Crystal; Symmetry; Method; Volume [Å³ per atom]
RhCoCuNi; Pmm2; PET-OMat-S (machine-learned potential); 12
Lu2AlGaO6; Cm; PBEsol; 12
Ni3Co3Fe2; Pmmm, no. 47; PBE; 11
CoFeW4B4; C2/m, no. 12; PBE; 10